Calculated properties

With r2SCAN+rVV10, we obtain for an unsupported (111) nanosheet comprising 5 cationic layers of orthorhombic Pca21-Hf0.5Zr0.5O2 (polar c axis, layer-by-layer Hf/Zr ordering, 3 adsorbed H2O per face per 45 Å² surface unit cell) (remark: not checked against measurements) a mean cation Bader charge in cation layer 1 (counted from the polarization's positive face) of 2.67 e, a mean cation Bader charge in cation layer 2 (counted from the polarization's positive face) of 2.67 e, a mean cation Bader charge in cation layer 3 (counted from the polarization's positive face) of 2.67 e, a mean cation Bader charge in cation layer 4 (counted from the polarization's positive face) of 2.67 e and a mean cation Bader charge in cation layer 5 (counted from the polarization's positive face) of 2.68 e.

With r2SCAN+rVV10, we obtain for a freestanding polar orthorhombic (Pmn2_1) HfO2 (011) slab with 4 cation layers (Miller indices based on a 3.4 × 5.1 × 3.8 Å unit cell, unpassivated, surfaces named according to the polarization before relaxation) (remark: not checked against measurements; the film left that phase as it relaxed, and what it became depends on the search) a mean cation Bader charge in cation layer 1 (counted from the polarization's positive face) of 2.63 e, a mean cation Bader charge in cation layer 2 (counted from the polarization's positive face) of 2.66 e, a mean cation Bader charge in cation layer 3 (counted from the polarization's positive face) of 2.66 e and a mean cation Bader charge in cation layer 4 (counted from the polarization's positive face) of 2.63 e.

Calculations on a free-standing (100) film of 6 cation layers cut from polar orthorhombic (Pca21) ZrO2 (polar axis c, at -3% biaxial strain, bare) with r2SCAN+rVV10 (remark: not checked against measurements) yield a mean cation Bader charge in cation layer 1 (counted from the surface, mean of both faces) of 2.59 e, a mean cation Bader charge in cation layer 2 (counted from the surface, mean of both faces) of 2.66 e and a mean cation Bader charge in cation layer 3 (counted from the surface, mean of both faces) of 2.67 e.